{"compound": "polar o-phase (Pca21) Hf0.5Zr0.5O2 (011) film with 8 layers of metal ions and vacuum on both sides", "system": "c as the polar axis, Hf layers alternating with Zr layers, 37 Å² surface cell with 3 H2O added to each side and 1 H⁺ removed from the positive side and placed on the negative side", "method": "r2SCAN+rVV10", "remark": "not checked against measurements", "mean bond length of H2O bound to 1 cation (at the polarization's negative face) [Å]": 2.42, "mean Bader charge of H2O bound to 1 cation (at the polarization's negative face) [e]": 0.00}